First-principles data

| crystal | system | theory | remark | infrared band strength per cell for out-of-plane polarisation [km/mol] |
|---|---|---|---|---|
| hydroxylated (101) face of α-cristobalite SiO₂ with 4.9 OH nm⁻² present as single silanols | band of the O-H stretch of hydrogen-bonded OH bonded to Si (the lower in wavenumber of 2 such; one mode per cell) at the reacting site after the step O-H* + HfCp(NMe2)3 → O-Hf(C5H5)(NMe2)2* + HNMe2, cell area 1.6 nm² | r2SCAN+rVV10 | not checked against measurements; the product may have lower forms | 860 |
| Si(100)-2×1 saturated with one OH and one H per dimer (OH groups aligned on one side of the row) | band of the antisymmetric C-H stretch of CH3 bonded to Si (6 modes per cell) at the reacting site after the step O-H* + SiMe3(NMe2) → O-SiMe3* + HNMe2, cell area 1.2 nm² | r2SCAN+rVV10 | not checked against measurements; this method's intensities are noisy on Si and Ge, and weak ones by twofold or more; the product may have lower forms | 19 |